Computed values

Q: What does ωB97M-V/SMD//B3LYP-D4 give for the first intermediate in the aqueous cleavage of the Si-O bond of Si(OSiH3)2Cl-OSiH3 (a cluster model of SiO2) by HF (3 further explicit waters, etchant at 1 mol/L, associative path; at this point: adduct)?
A: The WBI(Si–O_leaving) is 0.72, the charge of the central Si in Knizia's intrinsic atomic orbital scheme is 1.81 e, the q_IAO(leaving O) is -1.01 e and the Wiberg bond index of the newly formed Si–F bond is 0.45.

Task: estimate the r2SCAN meta-GGA result for a Zn atom (bonded to 4 O at 1.95 to 2.00 Å) in a-InGaZnO (In:Ga:Zn = 1:1:2) (pristine, quenched model 6) (remark: such values missed their lab check; a learned potential made the glass).
Answer: ⁶⁷Zn NMR quadrupolar coupling parameter C_Q -5.8 MHz and EFG asymmetry parameter η 0.73

Task: estimate the B2GP-PLYP-D3(BJ)//ωB97X-D3(BJ) result for the gas-phase dissociative electron attachment e⁻ + Nb(NMe2)3 → Nb(NMe2)2 + NMe2⁻ (remark: not checked against measurements).
Answer: thermochemical threshold at 0 K 3.02 eV

Task: estimate the r2SCAN meta-GGA result for an O atom (bonded to 1 In, 1 Ga and 1 Zn; 2.70 Å from the defect) at interstitial H (charge -1; as H on metal; nearest metals Zn at 1.8 Å, In at 1.9 Å, In at 2.8 Å, Ga at 2.8 Å and In at 3.1 Å) in low-density amorphous InGaZnO4 (5.24 g/cm³) (remark: not checked against measurements; a learned potential made the glass; usually not the lowest form at this charge; without the cell's charged background, about 0.2 eV higher per unit of positive charge; with the core hole its sign may differ).
Answer: O 1s binding energy shift without final-state effects, relative to the O average in the defect-free film -0.06 eV and initial-state ΔBE(O 1s) vs. the same atom without the defect 0.01 eV

Task: estimate the r2SCAN meta-GGA result for a Ga atom (bonded to 4 O; 3.91 Å from the defect) at interstitial H (charge -1; as H on metal; nearest metals Zn at 1.6 Å, Ga at 1.8 Å, In at 3.1 Å, Ga at 3.2 Å and Ga at 3.2 Å) in a-InGaZnO (In:Ga:Zn = 1:2:1) (remark: not checked against measurements; a learned potential made the glass; usually not the lowest form at this charge; without the cell's charged background, about 0.2 eV higher per unit of positive charge; with the core hole its sign may differ).
Answer: Ga 1s binding energy shift without final-state effects, relative to the Ga average in the defect-free film -0.07 eV and initial-state ΔBE(Ga 1s) vs. the same atom without the defect 0.06 eV

Q: What does r2SCAN+rVV10 give for the reaction Hf(NMe2)4 → C8H23HfN4* + H* (by C-H scission; Hf(NMe2)4 = tetrakis(dimethylamido)hafnium) at a full inhibitor layer of bis(dimethylamino)dimethylsilane (bound by SiMe2(NMe2)2 → SiC6H17N2* + ½ H2; 1.9 per nm²), less one molecule per cell, on bare Ru(0001) (1.57 nm² cell) (remark: not checked against measurements; an unconfirmed saddle)?
A: The apparent barrier (transition state vs. separated reactants) is -0.74 eV, the barrier height measured from the adsorbed state is 0.46 eV and the change in transition-state energy on inhibition, inhibited minus uninhibited, most favourable site on each surface is 2.84 eV.

Q: What does scalar-relativistic MP2 give for the He–Ge pair (neutral atoms, isolated) (lowest state found, E(AB) − E(A) − E(B)) (remark: not checked against measurements)?
A: The interatomic potential energy U(r) at r = 0.7 Å is 54.35 eV, the interatomic potential energy U(r) at r = 0.8 Å is 33.00 eV, the interatomic potential energy U(r) at r = 0.9 Å is 20.27 eV, the interatomic potential energy U(r) at r = 1 Å is 12.66 eV, the interatomic potential energy U(r) at r = 1.1 Å is 8.061 eV and the interatomic potential energy U(r) at r = 1.2 Å is 5.253 eV.

Q: What does PBE0-D3(BJ) give for the gas-phase reaction AlH2(OSiMe3) → AlH + SiMe3(OH) (remark: not checked against measurements)?
A: The Δ‡H at 298 K (one step) is 295.2 kJ mol⁻¹ and the entropy change from reactants to transition state at 298 K and 1 bar, one step is -8 J/(mol K).

Task: estimate the r2SCAN meta-GGA result for an O atom (bonded to 4 In; 2.98 Å from the defect) (the lower in coupling of 2 such) at an O vacancy holding one H (charge +1; as H on metal; the missing O was bonded to 3 In; nearest metals In at 2.3 Å, In at 2.7 Å, In at 2.8 Å, In at 2.8 Å and In at 3.6 Å) in amorphous In2O3 (remark: such values missed their lab check; a learned potential made the glass).
Answer: oxygen-17 quadrupolar coupling C_Q 2.32 MHz and EFG asymmetry parameter η 0.50

Q: What does HSE06 on r2SCAN+rVV10 geometries give for an isolated slab with 2 metal-atom layers built from bulk non-polar Pbcn ZrO2 in the (100) orientation (Miller indices referred to a 5.0 × 5.6 × 5.2 Å cell, clean surface) (remark: not checked against measurements; the Pbcn crystal isn't quite a minimum; the film left that phase as it relaxed, and what it became depends on the search; the k-mesh can miss a band edge)?
A: The average ionization potential of the two surfaces is 7.63 eV, the EA (average of both surfaces) is 1.99 eV and the calculated band gap (counting any surface states) is 5.64 eV.

Q: What does r2SCAN+rVV10 give for the reaction Si-F + H2O → Si-OH + HF of one molecule with one Si-F bond in amorphous fluorinated silicon oxide (SiOF) with 7 at.% fluorine (simulation cell Si36F8O68) (at one 1.58 Å bond picked for a low product, with the attacked Si bonded to 1 F and 3 O, and the leaving F to 1 Si, with the molecule beside it, before it reacts) (remark: the glass is a bond-switching model)?
A: The Si–F distance (attacked atom to leaving atom) is 1.59 Å, the interatomic distance from the attacked Si center to the O of the reacting molecule is 4.73 Å, the separation of the migrating hydrogen from the molecule-derived oxygen is 0.97 Å and the interatomic distance between the departing F and the migrating H is 3.63 Å.

Q: What does r2SCAN-D4//PBE0-D3(BJ) give for the gas-phase reaction Mo(iBu)Cl5 → MoCl5 + iBu?
A: The BDE at 298 K is 57.0 kJ mol⁻¹.

Task: estimate the ωB97X-D3(BJ) result for gaseous SiF(NCO)⁺ (doublet, cation of: fluoro(isocyanato)silicon).
Answer: ZPE 0.460 eV, lowest normal-mode frequency (harmonic) 95 cm⁻¹ and highest harmonic frequency ω_max 2413 cm⁻¹

Task: estimate the transition-state theory on optB88-vdW//r2SCAN+rVV10 result for bis(tert-butylimido)bis(dimethylamido)molybdenum adsorbed on a full inhibitor layer of aniline (bound by aniline + OH* → C6H6N* + H2O; 4.5 per nm²) on amorphous Al2O3 surface with an OH density of 7.2 nm⁻² (slab cell with a surface area of 1.11 nm²) (remark: not checked against measurements; crowded by its periodic images; one patch of a glass that a learned potential made; the slab has a lower form; with estimated vibrations).
Answer: decadic logarithm of the molecular desorption rate constant in s⁻¹ at 150 °C 7.9, decadic logarithm of the molecular desorption rate constant in s⁻¹ at 250 °C 10.2 and decadic logarithm of the molecular desorption rate constant in s⁻¹ at 350 °C 11.7

Q: What does RPBE//r2SCAN+rVV10 give for the reaction InMe3 → InMe2* + Me* (dissociative adsorption) on unpassivated Cu(111) surface (lateral cell area of 0.88 nm²) (remark: not checked against measurements)?
A: The reactant adsorption energy (negative if bound) is 0.37 eV and the energy of reaction, from isolated reactants to product is -0.09 eV.

Q: What does r2SCAN with semicore states give for a Ga atom (bonded to 4 O at 1.83 to 1.92 Å) in a-GaZnO (Ga:Zn = 5:1) (pristine, quenched model 1) (remark: such values missed their lab check; a learned potential made the glass)?
A: The ⁷¹Ga quadrupole coupling C_Q (eQV_zz/h) is 20.4 MHz.

Task: estimate the ωB97M-V//ωB97X-D3(BJ) result for the gas-phase dissociative electron attachment e⁻ + Nb(vinyl)F4 → NbF4 + C2H3⁻ (remark: not checked against measurements).
Answer: thermochemical threshold at 0 K 1.97 eV

Q: What does harmonic transition-state theory on rev-vdW-DF2 give for the reaction W(C6H6)2* + O* → W(cyclo[CCHCHCHCHCH])(C6H6)* + OH* on W(110) (remark: this method missed its lab check on barriers)?
A: The lg(k_f/s⁻¹) at 200 °C, site-normalised, unit coverages is -0.5, the lg(k_f/s⁻¹) at 300 °C, site-normalised, unit coverages is 1.7, the lg(k_f/s⁻¹) at 400 °C, site-normalised, unit coverages is 3.3 and the log10(k_rev/s⁻¹) at 300 °C, per site at unit coverages is -26.5.

Task: estimate the r2SCAN ΔSCF on r2SCAN+rVV10 geometries result for a surface Ru atom (bonded to 6 Al and 4 Ru, and to C and W of the adsorbate; 0.1 Å above the adsorbate-free surface's top heavy atom; one of 2 alike) beside reacted W(CO)6 (split into C4O4W (on Al and Ru) and 2 × CO (on Ru)) on bare RuAl(110) (coverage 1.00 per nm²) (remark: its lab check passed, but had no case like this; its calibration, in a metal, may not carry over; other products may be lower).
Answer: E_B(Ru 3d5/2) (E_F = 0, calibrated to one experimental line) 279.16 eV

Task: estimate the scalar-relativistic r2SCAN result for the C–W pair (neutral atoms, isolated) (lowest electronic state found, unrestricted calculation).
Answer: mean-square total spin ⟨S²⟩ at a distance of 1.1 Å 2.32, mean-square total spin ⟨S²⟩ at a distance of 1.2 Å 2.02, mean-square total spin ⟨S²⟩ at a distance of 1.3 Å 2.01, mean-square total spin ⟨S²⟩ at a distance of 1.4 Å 2.01 and mean-square total spin ⟨S²⟩ at a distance of 1.5 Å 2.02

Task: estimate the r2SCAN-D4//ωB97X-D3(BJ) result for the gas-phase dissociative electron attachment e⁻ + GeMe3(SiMe3) → GeMe2(SiMe3) + CH3⁻ (remark: not checked against measurements).
Answer: thermochemical threshold at 0 K 3.12 eV

Q: What does RPBE//rev-vdW-DF2 give for the reaction Rh(C2H4)2Cp(g) + Al(CH3)3(g) + 20/17 H2(g) → RhAl(s) + 19/17 CpH(g) + 2 C2H4(g) + 41/17 CH4(g) (remark: this method missed its lab check, putting depositions too far uphill)?
A: The ΔE_rxn (electronic) is -3.47 eV, the Gibbs free energy change at 200 °C for gaseous reactants and products each at 1 bar is -4.73 eV, the Gibbs free energy change at 300 °C for gaseous reactants and products each at 1 bar is -5.01 eV and the Gibbs free energy change at 400 °C for gaseous reactants and products each at 1 bar is -5.27 eV.

Q: What does r2SCAN meta-GGA give for vacancy-assisted cobalt migration in hexagonal Ti2AlC (P63/mmc) (substituting for Al, as a complex with a vacant Al site) (remark: this method missed its lab check; a lower path may be missing)?
A: The E_a for diffusion at constant c_v is 0.73 eV.

Q: What does transition-state theory with Eckart tunneling on ωB97M-V//ωB97X-D3(BJ) give for the abstraction reaction CuCl(g) + SiH3(g) → Cu(g) + SiH3Cl(g) (remark: not checked against measurements; in ωB97M-V at 300 °C it's limited by collisions, so only an upper bound; overstated, as the saddle lies below the reactants)?
A: The high-pressure-limit log₁₀(reaction efficiency per collision) at 100 °C is 0.0, the high-pressure-limit log₁₀(reaction efficiency per collision) at 200 °C is 0.0, the high-pressure-limit log₁₀(reaction efficiency per collision) at 300 °C is 0.0 and the high-pressure-limit log₁₀(reaction efficiency per collision) at 400 °C is 0.0.

Q: What does ωB97M-V/C-PCM//B3LYP-D4 give for Al–N bond rupture by aqueous HF2⁻ attack on the [Al(OH)3–NH2]⁻ cluster used to model AlN in alkali (3 additional explicit water molecules, 1 M etchant, pathway in which the metal first binds the incoming group) (remark: this method missed its lab check; continuum solvation is poor at so high a charge; includes the metal's uptake of water; the metal may hold too few waters)?
A: The ΔG_RC relative to isolated reactants (T = 25 °C) is -26.6 kJ mol⁻¹, the relative Gibbs energy of TS1 (Al-F formation, 25 °C, separated reactants taken as zero) is -11.6 kJ mol⁻¹, the intermediate free energy referenced to the free reactants (bond not yet broken, entering group other than water bonded to the metal, 25 °C) is -65.3 kJ mol⁻¹, the Gibbs free energy of TS2 (Al–N bond cleavage) relative to the separated reactants at 25 °C is -62.6 kJ mol⁻¹ and the G(product complex) − G(separated reactants) at 25 °C is -78.1 kJ mol⁻¹.

Q: What does r2SCAN meta-GGA give for Mg on Si's site next to interstitial C in 4H-SiC (P63mc) (4H polytype, charge 0, C1 symmetry, local vibrational mode: the highest of 2, mainly a stretch of C-C) (remark: the structure may be metastable in r2SCAN)?
A: The fraction of the mode's kinetic energy on one C atom 1.24 Å from the defect C atom is 0.55, the fraction of the mode's kinetic energy localized on the defect's C atom is 0.44 and the tilt of the defect C atom's oscillation direction away from the c-axis is 58 °.

Q: What does PBEsol + defect scattering theory give for interstitial O in PtAl2 (Fm-3m) (remark: not checked against measurements)?
A: The dilute-limit defect resistivity per at.% is 9.37 μΩ cm per at.%.

Q: What does r2SCAN+rVV10 give for polar Pca2₁ HfO2 containing Y on 6.25% of cation sites together with compensating O-site vacancies on 1.56% of O sites ((111)-oriented film, ε = +3% (biaxial), one Hf30Y2O63 special quasirandom structure, monodomain, x1 along the long cell axis, x3 along P referenced to fluorite) (remark: not checked against measurements)?
A: The piezoelectric stress coefficient e31 is -3.87 C/m2, the piezoelectric stress coefficient e32 is -2.46 C/m2, the piezoelectric stress coefficient e15 is -0.60 C/m2 and the piezoelectric stress coefficient e24 is 0.63 C/m2.

Task: estimate the transition-state theory on rev-vdW-DF2//r2SCAN+rVV10 result for the reaction SiMe3(NEt2) → SiMe3* + NEt2* (SiMe3(NEt2) = (diethylamino)trimethylsilane) on bare Mo(110) (1.12 nm² cell, gas at 10 Pa) (remark: this method missed its lab check on sticking probabilities; with estimated vibrations).
Answer: log10 of the forward rate constant from the adsorbed state (s⁻¹) at 250 °C 6.7

Task: estimate the LAK on r2SCAN geometries result for an O atom (bonded to 3 Ga at 1.88 to 1.94 Å) in a-GaZnO (Ga:Zn = 2:1) (pristine, quenched model 2) (remark: such values missed their lab check; a learned potential made the glass).
Answer: oxygen-17 quadrupolar coupling C_Q 5.56 MHz

Q: What does HSE06 hybrid DFT give for the fluorine-on-oxygen substitutional defect in amorphous indium-gallium-zinc oxide (In:Ga:Zn molar ratio of 2:3:1) (on a fourfold O site with Ga (1.95, 2.12 Å) and In (2.13, 2.30 Å) neighbors in the pristine host, Fermi energy at the conduction band edge, with respect to ½F2 and ½O2) (remark: a learned potential made the glass; not checked against measurements; one site in one model)?
A: The ΔE_f (charge +1) is -0.66 eV and the ΔE_f (charge -1) is 0.20 eV.

Task: estimate the harmonic transition-state theory on RPBE//rev-vdW-DF2 result for the elementary step *Al(CH3CH(CH2)CH3)2 → *Al(CH3CH(CH2)CH3) + *CH3CH(CH2)CH3 over the Al–Co-terminated CoAl (110) facet.
Answer: lg(k_fwd/s⁻¹) at 200 °C 12.2, lg(k_fwd/s⁻¹) at 300 °C 12.4, lg(k_fwd/s⁻¹) at 400 °C 12.4 and log10(k_rev/s⁻¹) at 300 °C, per site at unit coverages 6.3